First-principles data

[r2SCAN+rVV10] MoS6SnTa2 [P6322, no. 182], species: SnS, start: crystal: energy to give off solid SnS = 0.29 eV per formula unit of SnS, mass that the first step gives off as SnS = 19.6 %